Simulation summary

[r2SCAN+rVV10] individual gold atom adsorbed on the (110) surface of molybdenum under an equibiaxial compressive strain of 3%: nearest-neighbour distance to Mo at the preferred adsorption site = 2.67 Å, vertical adatom height in the most favourable adsorption site, referenced to the clean surface's outermost atom = 2.14 Å, Bader charge q in the most favorable site = -0.54 e, absolute Hirshfeld spin moment of the adatom at its most stable site = 0.00 Bohr magnetons